Calculated properties

We ran r²SCAN ΔSCF on r²SCAN+rVV10 geometries on a surface Ta atom (bonded to 5 N, and to O of the adsorbate; 0.5 Å below the adsorbate-free surface's top heavy atom; one of 2 alike) beside intact adsorbed O2 on clean c-TaN(100) with a distorted structure (coverage 0.65 per nm²) (remark: its lab check passed, but had no case like this; the thin slab distorts; the surface is metastable, as it has a lower form; the slab is probably too thin, so it may be 0.4 eV off; its calibration, in a metal, may not carry over; at best metastable, as a reacted form is lower) and found that its Fermi-referenced Ta 4f7/2 XPS binding energy calibrated to a single measured peak is 23.93 eV.